Computed values

- rhombohedral barium aluminum tantalate (Ba$_2$AlTaO$_6$) [R$\bar{3}$m], Cd$_\text{Al}$ defect (site 1 of 2), 1 in every 4 substituted: WC net magnetic moment of the simulation cell (spin only) 0.965 μB, largest atomic spin magnetic moment 0.148 μB
- tetragonal FrRb$_3$Te$_2$ [P$\bar{4}$m2], neutral V$_\text{Rb}$ defect (site 1 of 3), 24-site supercell: PBEsol (remark: doubtful: the moment doesn't fit the electron count, so bands are partly filled on this k-mesh) net magnetic moment of the simulation cell (spin only) 0.754 μB, largest atomic spin magnetic moment 0.113 μB
- Cd3HgSe4 [Pm], neutral Hg vacancy, 32-atom cell: r2SCAN+D4 (remark: doubtful: the moment doesn't fit the electron count, so bands are partly filled on this k-mesh) net magnetic moment of the simulation cell (spin only) 1.246 μB, largest atomic spin magnetic moment 0.178 μB
- trigonal ordered W$_{0.5}$Mo$_{0.5}$S$_{0.5}$SeTe$_{0.5}$ [P3m1], Sb$_\text{Se}$ defect (site 2 of 4), 1 in every 12 substituted: r2SCAN+D3(BJ) (remark: doubtful) net magnetic moment of the simulation cell (spin only) 0.112 μB, largest atomic spin magnetic moment 0.017 μB